Simulation summary

* amorphous Al2O3 on β-Ga2O3(-201), O atom (bonded to 4 Al at 1.92 to 1.98 Å; 3.5 Å into the amorphous Al2O3 from the interface) in a stack: hybrid DFT (HSE06) (remark: one small model of the interface; the glass has partly ordered) IAO partial charge on O in the ground state -0.88 e
* ZnS (P63mc), I2 stacking fault on (0001): LDA on r2SCAN geometries fault energy per unit area -18.0 mJ/m²
* C on In's site in free-standing monolayer InSe: r2SCAN+rVV10 + SOC (remark: such values missed their lab check) E(+1/0) - E_VBM 0.96 eV, E_CBM - E(+1/0) 1.08 eV, (+1/0) charge transition level relative to the vacuum level -5.28 eV, E(0/−1) - E_VBM 1.72 eV, E_CBM - E(0/−1) 0.32 eV, (0/-1) charge transition level relative to the vacuum level -4.52 eV
* reaction NiCp2* → Ni(Cp)* + (Cp)* on Si-terminated NiSi2(111): rev-vdW-DF2 (remark: this method missed its lab check; DFT didn't follow the whole path) transition-state energy relative to the adsorbed reactant 0.63 eV, transition-state energy relative to the gas-phase reactant -0.60 eV